Simulation summary

## adsorbate-free Cu(111) surface, ordered monolayer of the thiol C10H5F17S (R-SH → RS* + ½ H2, R = 1H,1H,2H,2H-perfluorodecyl), 1-molecule cell, 3.04 molecules/nm²
optB88-vdW on rev-vdW-DF2 geometries results
remark: not checked against measurements; noisy by about 0.05 eV
bare-substrate work function: 5.06 eV